* TaGe (tantalum germanide) (P213, no. 198), tin-for-germanium substitution, 1/16 substitution: DFT (LDA) DOS within ~0.4 eV of E_F 0.398 states/eV per atom
* Ta2PdAl3 intermetallic (P63/mmc, no. 194), neutral antisite palladium on the aluminum sublattice, 36-atom supercell: r²SCAN+SOC DOS within ~0.4 eV of E_F 0.470 states/eV per atom
* MoNiAu2 intermetallic (P4mm, no. 99), neutral molybdenum vacancy, 32-atom supercell: DFT-PBEsol DOS within ~0.4 eV of E_F 0.725 states/eV per atom
* Nb5SiAs2 (C2/c, no. 15), neutral antisite arsenic on the silicon sublattice, 32-atom supercell: DFT-PBEsol (remark: doubtful: it relaxed to a cell whose proportions differ from the given one's by over 8%) DOS within ~0.4 eV of E_F 0.548 states/eV per atom
* ZrPd2Si2 (zirconium palladium silicide) (I4/mmm, no. 139), neutral interstitial nitrogen atom, 25-atom supercell: HISS DOS within ~0.4 eV of E_F 0.314 states/eV per atom
* Ca2TaPt3Ge4 (calcium tantalum platinum germanide) (P-4m2, no. 115): DFT-r2SCAN DOS within ~0.4 eV of E_F 0.380 states/eV per atom
* BaSb (P-1): rMS-RPBEl DOS within ~0.4 eV of E_F 0.248 states/eV per atom
* ordered Sn0.5Ge0.5In2Se4 (R3m, no. 160), neutral antisite indium on the selenium sublattice (next to 1 Ge and 3 In), 28-atom supercell: HISS DOS within ~0.4 eV of E_F 0.141 states/eV per atom
* La2AlGe2 (lanthanum aluminum germanide) (P4/mbm, no. 127), neutral antisite aluminum on the germanium sublattice, 30-atom supercell: DFT-HSE06 DOS within ~0.4 eV of E_F 0.362 states/eV per atom
* TaNi7 intermetallic (P-6m2, no. 187), neutral interstitial nitrogen atom, 24-atom supercell: DFT-HSE06 DOS within ~0.4 eV of E_F 0.536 states/eV per atom
* Ca3MgPd8 intermetallic (Cm, no. 8), neutral interstitial carbon atom, 36-atom supercell: DFT-r2SCAN DOS within ~0.4 eV of E_F 0.473 states/eV per atom
* Zn2CuAl2Te6 (P1): GAM DOS within ~0.4 eV of E_F 0.374 states/eV per atom
* CaCuO2 (P4/mmm), Se substituting for O, 1 in 16: TM DOS within ~0.4 eV of E_F 0.208 states/eV per atom
* Nb2MoCN2 (P3m1, no. 156), neutral antisite nitrogen on the carbon sublattice, 24-atom supercell: DFT-PBEsol DOS within ~0.4 eV of E_F 0.185 states/eV per atom
* Ti2CoNiSi2 (titanium cobalt nickel silicide) (Pmc21, no. 26), neutral antisite cobalt on the nickel sublattice, 24-atom supercell: DFT-r2SCAN (remark: doubtful: the average over energy may be far from the value at the Fermi level itself, and can even change the other way) DOS within ~0.4 eV of E_F 0.691 states/eV per atom
* ScGe (scandium monogermanide) (Pnma, no. 62), lead-for-germanium substitution, doped with 12.5% lead: HISS DOS within ~0.4 eV of E_F 0.353 states/eV per atom
* Zr2IrCo3 intermetallic (R-3m, no. 166), neutral cobalt vacancy, 24-atom supercell: DFT-PBEsol DOS within ~0.4 eV of E_F 1.242 states/eV per atom
* Ca3AuAl3Ge2 (calcium gold aluminum germanide) (P31m, no. 157), lead-for-aluminum substitution, 1/9 substitution: DFT-HSE06 DOS within ~0.4 eV of E_F 0.178 states/eV per atom
* Sc3Pd12Al (P4/mmm): DFT-r2SCAN DOS within ~0.4 eV of E_F 0.641 states/eV per atom
* TaNb3AsP3 (Cm), neutral As-on-P antisite (site 6 of 6), 32-atom cell: r²SCAN+SOC DOS within ~0.4 eV of E_F 0.208 states/eV per atom
* NbSnS2Se2 (P-3m1), neutral S interstitial, 24-atom cell: HSE12s DOS within ~0.4 eV of E_F 0.170 states/eV per atom
* Ga2BP2Sb (F222, no. 22): DFT-r2SCAN DOS within ~0.4 eV of E_F 0.129 states/eV per atom
* PtAu3 intermetallic (Pmm2, no. 25): HISS DOS within ~0.4 eV of E_F 0.290 states/eV per atom
* ZrTaSn2Se8 (zirconium tantalum tin selenide) (P2/m, no. 10): DFT (LDA) DOS within ~0.4 eV of E_F 0.306 states/eV per atom